Co(CO)4* → Co(CO)3* + CO* on the (110) face of CoAl, Al/Co-terminated, with 4.4 CO nm⁻² preadsorbed, supercell area of 0.91 nm²; rev-vdW-DF2 (remark: this method missed its lab check on clean surfaces' barriers; no saddle, as the path falls straight to the products); barrier along the proposed path, relative to the gas-phase reactant: -3.35 eV
SiH2I2* → SiH2I* + I* on Mo(110); rev-vdW-DF2 (remark: this method missed its lab check; it probably has a faster way to split; no saddle, as the path falls straight to the products; a reactant or product has no intact minimum; further bonds break past the saddle); barrier along the proposed path, relative to the gas-phase reactant: -0.77 eV
MoF6(ads) → MoF5(ads) + F(ads) on tetragonal MoSi2(112) (Si termination, F precoverage 14.5 nm⁻²), supercell area of 1.24 nm²; rev-vdW-DF2 (remark: this method missed its lab check on clean surfaces' barriers; the layer has a lower arrangement that the search missed; the surface itself rearranges; counts from the reactant's rearranged layer; the top may be too high, as its layer is in a higher form than the reactant's; may include a further rebuilding of the surface; any barrier to entering the layer is left out; no saddle was found on the path); barrier along the proposed path, relative to the gas-phase reactant: -0.32 eV
elementary step IrCl(CO)3* → Ir(CO)3* + Cl* on the Si-precovered (7.6 per nm²) Si-terminated IrSi(011) surface, axes b < a < c, supercell area of 1.57 nm²; rev-vdW-DF2 (remark: this method missed its lab check on clean surfaces' barriers; no saddle, as the path falls straight to the products; the top lies below the separated reactants or products); barrier along the proposed path, relative to the gas-phase reactant: -2.97 eV
reaction Cu(hfac)(cod)* → Cu(cod)* + hfac* on Al-terminated θ-CuAl2(001) precovered with 1.6 CH3CH(CH2)CH3 per nm², 1.83 nm² cell, cod: 1,5-cyclooctadiene, hfac: hexafluoroacetylacetonate; r2SCAN+rVV10//rev-vdW-DF2 (remark: the same calculation in rev-vdW-DF2 missed its lab check on clean surfaces' barriers; the layer has a lower arrangement that the search missed; the layer rearranges into a lower form than its reference; no saddle was found on the path); barrier along the proposed path, relative to the gas-phase reactant: -3.64 eV
the reaction Ru(PhEt)(chd)* → Ru(PhEt)* + chd* on Ru(10-15) precovered with 11.8 H per nm², 1.69 nm² cell, PhEt: ethylbenzene, chd: 1,3-cyclohexadiene; optB88-vdW//rev-vdW-DF2 (remark: the same calculation in rev-vdW-DF2 missed its lab check on clean surfaces' barriers; the barrier may be far too high, as the top wasn't joined to the reactant; any barrier to entering the layer is left out; no saddle, as the path falls straight to the products); barrier along the proposed path, relative to the gas-phase reactant: -2.85 eV